* orthorhombic LaCu2BiO2Te2 (space group Cmm2, #35), Cmm2 order: DFT-r2SCAN energy relative to the P4mm order -6.894 meV/atom
* PtCu15 (space group P-6m2): EAM (force field) shear modulus (Hill average) 47.05 GPa, Young's modulus (Hill average) 124.9 GPa, elastic constant C11 202.4 GPa, elastic constant C12 105.0 GPa, elastic constant C13 58.77 GPa, elastic constant C33 238.7 GPa
* tetragonal lithium uranium oxide (Li4UO5) (space group I4/m, #87), +2.25% biaxial strain in the (001) plane: MACE-MPA-0 (machine-learned potential) energy relative to the unstrained cell 4.262 meV/atom, mean in-plane stress, positive in tension 2.694 GPa
* CoSbTe (space group Pmn21): DFT-r2SCAN formation energy -0.20 eV/atom
* La3Ni2N6 (space group I4/mmm): SOGGA density of states within about 0.4 eV of the Fermi level 0.683 states/eV per atom
* Co3N (space group P6322), -0.5% biaxial strain in the (11-20) plane: vdW-DF2 magnetic moment 0.51 μB/atom
* tetragonal Ce2S2Te (space group I4/mmm, #139): DFT-HSE06 magnetic moment 0.40 μB/atom
* cubic lutetium vanadium fluoride (LuVF6) (space group Fm-3m, #225): DFT-PBEsol spin polarisation near the Fermi level 100 %, largest spin moment on one atom 1.808 μB